Computed values

alpha-Al2O3 (R-3c), F on O's site next to Zr on Al's site, charge +1, spin 1/2, about C1 symmetry, nucleus: Al with 6 O at 1.83 to 1.98 Å, 3.56 Å from the atom with the most spin; DD-PBE0 on HSE06 geometries; quadrupole coupling eQVzz/h of ²⁷Al -3.15 MHz; net spin on the atom (in its Voronoi cell) 0.003 electrons
wurtzite AlN (P6$_{3}$mc), Zr$_\text{Al}$-Ga$_\text{Al}$ complex, charge 0, spin 1/2, about Cs symmetry, nucleus: Al with 4 N at 1.85 to 1.90 Å, 3.25 Å from the atom with the most spin, mean of 2 alike; r2SCAN on HSE06 geometries; quadrupole coupling eQVzz/h of ²⁷Al 2.30 MHz; net spin on the atom (in its Voronoi cell) 0.009 electrons